PBEsol predicts that RuAl3 [P42/mnm] has a max. Γ phonon freq. (computed cell) of 436.8 1/cm.
PET-MAD-S 1.6 (machine-learned potential) gives TiTeH2 [Cm] a max. Γ phonon freq. (computed cell) of 1200 1/cm.